| Compound | Functional | Hirshfeld partial charge on the Nb atom of the first product [e] | Length of the new hydrogen–fluorine bond in the second reaction product [angstrom] | Second-product Mayer bond order for the newly created H–F bond |
|---|---|---|---|---|
| abstraction NbF5(g) + H(g) → NbF4(g) + HF(g) | ωB97X-D3(BJ) | 1.03 | 0.93 | 0.97 |